Simulation summary

Calculations on ZrPtPb (#216) with DFT-PBEsol yield a static relative permittivity of 23.
With DFT (r2SCAN), we obtain for NaAlSnSe₄ (#82) a mean high-frequency relative permittivity of 5.096, a long-wavelength refractive index n∞ averaged over polarisation directions of 2.257 and a Δn (ne − no) of 0.017.